Calculations on the gas-phase reaction PMe2I → PMe2 + I with PBE0-D3(BJ) yield a P-I bond distance to the departing ligand in the reactant complex of 2.461 Å, a total Mayer-Wiberg bond order to the leaving ligand of 0.94, a relaxed force constant of the dissociating bond of 166 N/m, a q_Bader(leaving ligand) in the reactant of -0.26 e and an electronic dissociation energy to frozen fragments of 264 kJ mol⁻¹.